Simulation summary

Calculations on Sb5GaN4As2 [P31m] with PBEsol yield a density of 6.165 g cm⁻³, an avg. NN distance r_NN of 2.184 Å, a lattice parameter a of 5.843 Å, a c-axis length of 8.057 Å and a mean first-shell distance at the Sb site of 2.399 Å.